Simulation summary

Compound & Symmetry & System & Theory & Remark & Average distance from the Ge site to its 4 nearest neighbors [Å] \\
\hline
spinel GeNi$_2$O$_4$ & - & - & DFT (PBEsol) & doubtful & 1.810 \\
MgGeO$_3$ & C2/c & - & DFT (PBE) & - & 1.777 \\
GeSi$_3$O$_8$ & C2 & - & DFT (PBEsol) & doubtful & 1.760 \\
GeSi$_4$ & Cm & - & DFT (PBE) & - & 2.417 \\
ZnAl$_2$GeN$_4$ & Pm & - & DFT (PBEsol) & - & 1.879 \\
GeSiO$_4$ & C2 & at the lattice parameters of SnSiO$_4$ & DFT (LDA) & doubtful & 1.743 \\
GeSnO2 & P21/m & - & rev-vdW-DF2 & - & 2.082 \\
Ge$_3$Si$_5$ & Cm & - & DFT (PBEsol) & - & 2.408 \\
Si$_2$GeO$_6$ & C2 & - & DFT (PBEsol) & doubtful & 1.741 \\
Ca$_2$GeO$_4$ & P2$_1$/c & - & DFT (PBEsol) & - & 1.765 \\
YGe$_2$NbO$_8$ & I-4 & - & DFT (PBEsol) & doubtful & 1.796 \\
Ge$_2$CO$_6$ & C2 & - & DFT (PBEsol) & - & 1.758 \\